Computed values

Au4Ag [Immm], (001) facet, d_slab = 22.1 Å by DFT (PBE) → work function φ 4.93 eV